Computed values

ZrMg2O4 [C2/m], neutral O-site vacancy (next to 2 Mg and 2 Zr), vs. pure elements, 42 atoms/cell by HSE06 -> defect formation energy 6.48 eV
MoO3 [P1], neutral Mo-site vacancy (site 1 of 4), Mo-rich environment, 32 atoms per supercell by r2SCAN (remark: doubtful) -> defect formation energy 11.35 eV
ordered Sn0.25Ge0.1875Si0.5625 [Pm], neutral Ge-site vacancy (next to 2 Ge, 1 Si and 1 Sn), vs. pure elements, 32 atoms/cell by OFR2 (remark: doubtful: it includes the strain energy of another functional's geometry) -> defect formation energy 1.85 eV
ZrTiGe4O12 [C2], neutral Ge vacancy (site 1 of 2), 36-atom cell, from the pure elements by PBEsol -> defect formation energy 9.42 eV
HfTi3N [Pmn21], neutral N vacancy, 30-atom cell, from the pure elements by PBEsol -> defect formation energy 4.47 eV
Al2Ga3InAs6 [Pm], neutral antisite In on the Ga sublattice (site 1 of 3), vs. pure elements, 48 atoms/cell by HSE06 -> defect formation energy 0.24 eV
ZrHgS2 [R-3m], neutral Hg vacancy, 28-atom cell, from the pure elements by optB88-vdW (remark: doubtful: it includes the strain energy of another functional's geometry) -> defect formation energy 0.40 eV
CuAuK4As2 [C2/m], neutral K-site vacancy, vs. pure elements, 32 atoms/cell by PBEsol -> defect formation energy 1.30 eV